First-principles data

B-doped α-PbO2-type TiO2 (2 B_Ti + 1 V_O per 12 f.u.), lowest arrangement found, stress-free by LDA (remark: the same calculation in r2SCAN+rVV10 missed its lab check; the rutile cell is partly reconstructed; the rutile cell can't hold a distortion that may lower it; these methods wrongly put other TiO2 phases below rutile; the α-PbO2-type cell's phonons weren't tested) -> energy relative to rutile 14.7 meV per formula unit
TiO2 (anatase, 8 f.u.) with Al on 1 of the Ti sites and Cl on 1 of the O sites, lowest arrangement found, stress-free by LDA (remark: the same calculation in r2SCAN+rVV10 missed its lab check; these methods wrongly put other TiO2 phases below rutile) -> energy relative to rutile 26.7 meV per formula unit
anatase TiO2 with 2 Sc for Ti and 1 O vacancy in 12 formula units, lowest arrangement found, stress-free by LDA (remark: the same calculation in r2SCAN+rVV10 missed its lab check; the rutile cell can't hold a distortion that may lower it; these methods wrongly put other TiO2 phases below rutile) -> energy relative to rutile -43.9 meV per formula unit
TiO2:Sc,Cl (α-PbO2 structure, 1 Sc_Ti and 1 Cl_O per cell of 8 f.u.), lowest arrangement found, stress-free by HSE06 on r2SCAN+rVV10 geometries (remark: the same calculation in r2SCAN+rVV10 missed its lab check; these methods wrongly put other TiO2 phases below rutile; the α-PbO2-type cell's phonons weren't tested) -> energy relative to rutile 59.1 meV per formula unit
8-formula-unit anatase TiO2 cell containing 1 substitutional Ba_Ti and 2 interstitial H_i, lowest arrangement found, stress-free by PBEsol (remark: the same calculation in r2SCAN+rVV10 missed its lab check; the rutile cell is partly reconstructed; these methods wrongly put other TiO2 phases below rutile) -> energy relative to rutile -106.5 meV per formula unit
α-PbO2-type TiO2 with 1 Y for Ti and 1 F for O in 16 formula units, lowest arrangement found, stress-free by HSE06 on r2SCAN+rVV10 geometries (remark: the same calculation in r2SCAN+rVV10 missed its lab check; the rutile cell can't hold a distortion that may lower it; these methods wrongly put other TiO2 phases below rutile; the α-PbO2-type cell's phonons weren't tested) -> energy relative to rutile -17.3 meV per formula unit
α-PbO2-type TiO2 with 1 La and 1 Ta both substituting for Ti per 8 formula units, lowest arrangement found, stress-free by HSE06 on r2SCAN+rVV10 geometries (remark: the same calculation in r2SCAN+rVV10 missed its lab check; the rutile cell is partly reconstructed; the α-PbO2-type cell is partly reconstructed; these methods wrongly put other TiO2 phases below rutile; the α-PbO2-type cell's phonons weren't tested) -> energy relative to rutile -42.8 meV per formula unit
α-PbO2-type TiO2 with 2 Sc and 1 W both substituting for Ti per 8 formula units, lowest arrangement found, stress-free by PBEsol (remark: the same calculation in r2SCAN+rVV10 missed its lab check; these methods wrongly put other TiO2 phases below rutile; the α-PbO2-type cell's phonons weren't tested) -> energy relative to rutile -52.0 meV per formula unit
anatase TiO2 with 2 Al for Ti and 2 interstitial Li in 8 formula units, lowest arrangement found, stress-free by PBEsol (remark: the same calculation in r2SCAN+rVV10 missed its lab check; these methods wrongly put other TiO2 phases below rutile) -> energy relative to rutile -106.5 meV per formula unit
α-PbO2-type TiO2 supercell (8 formula units) containing 1 Si on the Ti sublattice, stress-free by PBEsol (remark: the same calculation in r2SCAN+rVV10 missed its lab check; these methods wrongly put other TiO2 phases below rutile; the α-PbO2-type cell's phonons weren't tested) -> energy relative to rutile -23.3 meV per formula unit
α-PbO2-type TiO2 with 2 W for Ti and 1 Ti vacancy in 8 formula units, lowest arrangement found, stress-free by r2SCAN+rVV10 (remark: this method missed its lab check; these methods wrongly put other TiO2 phases below rutile; the α-PbO2-type cell's phonons weren't tested) -> energy relative to rutile 31.2 meV per formula unit
α-PbO2-type TiO2 with 1 Be and 2 Ta both substituting for Ti per 8 formula units, lowest arrangement found, stress-free by PBEsol (remark: the same calculation in r2SCAN+rVV10 missed its lab check; the rutile cell is partly reconstructed; the α-PbO2-type cell is partly reconstructed; these methods wrongly put other TiO2 phases below rutile; the α-PbO2-type cell's phonons weren't tested) -> energy relative to rutile 7.6 meV per formula unit
TiO2 in the brookite structure with substitution of 2 Ce for Ti per 8 f.u., one quasi-random cell, stress-free by r2SCAN+rVV10 (remark: this method missed its lab check; the rutile cell is partly reconstructed; these methods wrongly put other TiO2 phases below rutile; the brookite cell's phonons weren't tested) -> energy relative to rutile -27.4 meV per formula unit
α-PbO2-type TiO2 with 1 Sc and 1 V both substituting for Ti per 8 formula units, lowest arrangement found, stress-free by HSE06 on r2SCAN+rVV10 geometries (remark: the same calculation in r2SCAN+rVV10 missed its lab check; these methods wrongly put other TiO2 phases below rutile; the α-PbO2-type cell's phonons weren't tested) -> energy relative to rutile -16.7 meV per formula unit
TiO2 (anatase, 8 f.u.) with Be on 1 of the Ti sites and F on 2 of the O sites, lowest arrangement found, stress-free by PBEsol (remark: the same calculation in r2SCAN+rVV10 missed its lab check; these methods wrongly put other TiO2 phases below rutile) -> energy relative to rutile -15.7 meV per formula unit
TiO2 (anatase, 8 f.u.) with V on 1 of the Ti sites and N on 1 of the O sites, lowest arrangement found, stress-free by r2SCAN+rVV10 (remark: this method missed its lab check; these methods wrongly put other TiO2 phases below rutile) -> energy relative to rutile 3.9 meV per formula unit